Task: estimate the r2SCAN on r2SCAN+rVV10 geometries result for a Si atom (in a molecule with no bond to the surface; bonded to 3 O and C) of intact adsorbed SiPh(OMe)3 on Si3N4(0001) (β phase, NH2: 6.0 nm⁻², NH: 6.0 nm⁻²) (areal coverage of 0.67 per square nanometer).
Answer: Bader charge of Si (ground state) 3.10 e, Bader charge of Si (with the core hole, counting its charge) 2.97 e and adsorbate's gain of Bader electrons with the core hole (which overstates the charge transfer) 0.06